DFT results

Task: estimate the r²SCAN result for tetragonal NbGa3 (space group #139).
Answer: bare plasma frequency ωpl 2.06 eV, RMS Fermi velocity 4.06 ×10⁵ m/s, ρλ 55.2 ×10⁻¹⁶ Ω m², ħω_p,min 2.04 eV, ωp,max 2.11 eV and resistivity–mean free path product along the best axis 48.6 ×10⁻¹⁶ Ω m²

Q: What does r²SCAN give for cubic Pd3Bi2Se2 (space group #199)?
A: The bare plasma frequency ωpl is 3.45 eV, the RMS Fermi velocity is 6.36 ×10⁵ m/s and the ρλ is 27.3 ×10⁻¹⁶ Ω m².